DFT results

Calculations on RaAg2SiS4 (space group I222) (on the lattice of RaAg2SiSe4) with DFT-PBEsol yield a hole effective mass m_h* harmonically averaged over directions of 0.490 mₑ.

Calculations on SrAlGeH (space group P3m1) (+2% isotropic strain within the (10-10) plane) with DFT-r2SCAN yield a hole effective mass m_h* harmonically averaged over directions of 0.337 mₑ, an energy relative to the unstrained structure of 4.962 meV atom⁻¹ and an average in-plane stress (σ_xx + σ_yy)/2 (tensile > 0) of 2.067 GPa.

With DFT-PBEsol, we obtain for Ba3RhC3N3 (space group P63/m) (-0.8% axial strain in the [11-20] direction) a hole effective mass m_h* harmonically averaged over directions of 1.285 mₑ, an energy relative to the unstrained structure of 0.314 meV atom⁻¹ and a σ_uniaxial (tensile > 0) of -0.448 GPa.

Calculations on Cu2SiS2Se (space group Imm2) with DFT-r2SCAN (remark: doubtful) yield a hole effective mass m_h* harmonically averaged over directions of 1.101 mₑ.

With WC, we obtain for 2H-BaNiO3 (space group P63/mmc) (remark: doubtful) a hole effective mass m_h* harmonically averaged over directions of 2.115 mₑ.

Calculations on ordered Mo0.5W0.5Te2 (space group P-6m2) with LAK yield a hole effective mass m_h* harmonically averaged over directions of 0.523 mₑ.

Calculations on zinc-blende MgSe (space group F-43m) (+2.25% shear strain between [001] and [110]) with WC yield a hole effective mass m_h* harmonically averaged over directions of 0.523 mₑ.

With DFT-PBEsol, we obtain for ordered Cd0.5Zn0.5Se (space group P3m1) a hole effective mass m_h* harmonically averaged over directions of 0.215 mₑ.

With r2SCAN+D3(BJ), we obtain for C7H6BrN3O4S2 (space group P1) (remark: doubtful) a hole effective mass m_h* harmonically averaged over directions of 4.649 mₑ.

Calculations on Al3TeSe2 (space group C2/m) with r2SCAN+D3(BJ) yield a hole effective mass m_h* harmonically averaged over directions of 1.403 mₑ.

With DFT (LDA), we obtain for Kr (space group Fm-3m) (+3% isotropic strain within the (111) plane) a hole effective mass m_h* harmonically averaged over directions of 2.672 mₑ.

Calculations on ScInGaAlAs4 (space group Pm) (pressurized to 2 GPa) with AM05 yield a hole effective mass m_h* harmonically averaged over directions of 0.161 mₑ.

Calculations on C10H14O4Pt (space group P-1) (pressurized to 1.5 GPa) with DFT (LDA) (remark: doubtful) yield a hole effective mass m_h* harmonically averaged over directions of 1.799 mₑ.

Calculations on TlSr2BiO5 (space group Immm) with DFT-r2SCAN yield a hole effective mass m_h* harmonically averaged over directions of 1.112 mₑ.

With MVS, we obtain for ordered Ga0.5Al0.5As0.75Sb0.25 (space group P3m1) a hole effective mass m_h* harmonically averaged over directions of 0.263 mₑ.

Calculations on AgRhGeS4 (space group Imma) with WC yield a hole effective mass m_h* harmonically averaged over directions of 0.603 mₑ.